First-principles data

Q: What does r2SCAN+rVV10//rev-vdW-DF2 give for CH3 adsorbed on Rh(211) precovered with 1.7 (MeCp) per nm² (1.78 nm² cell) (remark: the same calculation in rev-vdW-DF2 missed its lab check on clean surfaces; the layer has a lower arrangement that the search missed; the slab's lower magnetic state isn't used)?
A: The adsorption energy, with more negative values meaning stronger binding is -2.41 eV.

Task: estimate the rev-vdW-DF2 result for Ir(CH2CHCH2)3 adsorbed on Ir(111) precovered with 5.0 CH3C per nm² (1.61 nm² cell) (remark: this method missed its lab check on clean surfaces).
Answer: adsorption energy, with more negative values meaning stronger binding -0.63 eV

Task: estimate the rev-vdW-DF2 result for H2 adsorbed on the Mo(110) surface with 2.3 preadsorbed EtCp ligands per nm² (1.75 nm² cell) (remark: this method missed its lab check on clean surfaces; an adsorbed state may be short-lived; it may split as it lands).
Answer: adsorption energy, with more negative values meaning stronger binding -0.16 eV

Task: estimate the optB88-vdW//rev-vdW-DF2 result for adsorbed AlCl3 on the aluminum-terminated (100) surface of RuAl already bearing 11.2 CO per square nanometer (1.07 nm² cell) (remark: the same calculation in rev-vdW-DF2 missed its lab check on clean surfaces; it may split as it lands).
Answer: adsorption energy, with more negative values meaning stronger binding -0.44 eV

Q: What does rev-vdW-DF2//r2SCAN+rVV10 give for Si(OEt)4 adsorbed on Si(111), with one Cl on each top Si atom (coverage 0.87 per nm², intact) (remark: not checked against measurements)?
A: The Ead (negative values indicate attraction to the surface) is -0.59 eV.

Task: estimate the rev-vdW-DF2 result for SiH(CH3)3 adsorbed on the Ru(0001) surface precovered with 9.8 × 10^14 O atoms/cm² (1.02 nm² cell) (remark: this method missed its lab check on clean surfaces).
Answer: adsorption energy, with more negative values meaning stronger binding -1.37 eV

Task: estimate the RPBE//rev-vdW-DF2 result for Ni(PF3)4 adsorbed on Ni/Si-terminated NiSi(111) precovered with 2.6 N(CH3)2 per nm² (1.54 nm² cell) (remark: the same calculation in rev-vdW-DF2 missed its lab check on clean surfaces).
Answer: adsorption energy, with more negative values meaning stronger binding 0.40 eV and ΔΔE_ads vs. clean surface (positive = weaker binding) 0.15 eV

Q: What does r2SCAN+rVV10//rev-vdW-DF2 give for SiH3CH3/MoSi2(10-11) (hexagonal phase, Si termination) (remark: the same calculation in rev-vdW-DF2 missed its lab check)?
A: The adsorption energy, with more negative values meaning stronger binding is -0.32 eV and the reaction energy to form it from the gases CH4, SiH4 and H2 is -0.06 eV.

Q: What does r2SCAN+rVV10//rev-vdW-DF2 give for Al(CH3CH(CH2)CH3)3 adsorbed on Al/Ni-terminated NiAl(110) precovered with 1.8 CH2CHCH2 per nm² (1.64 nm² cell) (remark: the same calculation in rev-vdW-DF2 missed its lab check on clean surfaces)?
A: The adsorption energy, with more negative values meaning stronger binding is -1.42 eV.

Task: estimate the r2SCAN+rVV10//rev-vdW-DF2 result for SiH2I2 adsorbed on Si-terminated C54-TiSi2(111) precovered with 5.9 I per nm² (1.36 nm² cell) (remark: the same calculation in rev-vdW-DF2 missed its lab check on clean surfaces; the layer has a lower arrangement that the search missed).
Answer: adsorption energy, with more negative values meaning stronger binding -0.50 eV

Q: What does r2SCAN+rVV10 give for octafluorocyclobutane adsorbed on bare GaAs(110) (coverage 0.74 per nm², intact) (remark: this method missed its lab check)?
A: The Ead (negative values indicate attraction to the surface) is -0.41 eV.

Q: What does RPBE-D3//r2SCAN+rVV10 give for HfCp(NMe2)3 adsorbed on aminated monoclinic HfO2(001), with 3.8 bridging NH2 and 3.8 bridging OH per nm² (coverage 0.95 per nm², intact) (remark: not checked against measurements; the surface is metastable, as it has a lower form)?
A: The Ead (negative values indicate attraction to the surface) is -1.15 eV.